1. S diffusion within the Σ5 symmetric tilt grain boundary with (210) boundary plane and [001] tilt axis in fcc Rh: DFT (r2SCAN) (remark: this method missed its lab check) segregation energy from its most stable site in bulk Rh (negative if bound) -1.80 eV